{"formula": "two-layer pseudowollastonite (CaSiO3)", "xc": "r2SCAN", "1D u_rms(Ca) at 298 K [angstrom]": 0.092, "1D u_rms(Si) at 298 K [angstrom]": 0.072, "1D u_rms(O) at 298 K [angstrom]": 0.100}
{"formula": "ErRu2Ge2", "sg": "No. 139", "xc": "r2SCAN", "1D u_rms(Er) at 298 K [angstrom]": 0.094, "1D u_rms(Ru) at 298 K [angstrom]": 0.068, "1D u_rms(Ge) at 298 K [angstrom]": 0.071}
{"formula": "CaMg2CrN4", "sg": "Pmn21", "xc": "r2SCAN", "1D u_rms(Ca) at 298 K [angstrom]": 0.092, "1D u_rms(Mg) at 298 K [angstrom]": 0.084, "1D u_rms(Cr) at 298 K [angstrom]": 0.063, "1D u_rms(N) at 298 K [angstrom]": 0.086}
{"formula": "Ga2V2O7", "sg": "No. 15", "xc": "r2SCAN+U", "1D u_rms(Ga) at 298 K [angstrom]": 0.080, "1D u_rms(V) at 298 K [angstrom]": 0.079, "1D u_rms(O) at 298 K [angstrom]": 0.103}
{"formula": "KMg(NH)(NH2)", "sg": "Pnma", "xc": "r2SCAN", "1D u_rms(K) at 298 K [angstrom]": 0.169, "1D u_rms(Mg) at 298 K [angstrom]": 0.116, "1D u_rms(N) at 298 K [angstrom]": 0.140, "1D u_rms(H) at 298 K [angstrom]": 0.230}
{"formula": "CuAu-I GaAlAs2", "xc": "r2SCAN", "1D u_rms(Ga) at 298 K [angstrom]": 0.092, "1D u_rms(Al) at 298 K [angstrom]": 0.090, "1D u_rms(As) at 298 K [angstrom]": 0.084}
{"formula": "Tl2Mn3Cl8", "sg": "No. 12", "xc": "r2SCAN+U+rVV10", "1D u_rms(Tl) at 298 K [angstrom]": 0.182, "1D u_rms(Mn) at 298 K [angstrom]": 0.148, "1D u_rms(Cl) at 298 K [angstrom]": 0.160}
{"formula": "Ca2LaInTe4", "sg": "P2/m", "xc": "r2SCAN+rVV10", "1D u_rms(Ca) at 298 K [angstrom]": 0.119, "1D u_rms(La) at 298 K [angstrom]": 0.106, "1D u_rms(In) at 298 K [angstrom]": 0.136, "1D u_rms(Te) at 298 K [angstrom]": 0.112}